Formula & Space group & Case & Method & Remark & Average DOS within approximately ±0.2 eV of the Fermi level [states/eV per atom] \\
\hline
Zr4GaSnC2 & P-6m2 & (11-20) surface, 5.0 Å film & LDA & doubtful & 0.736 \\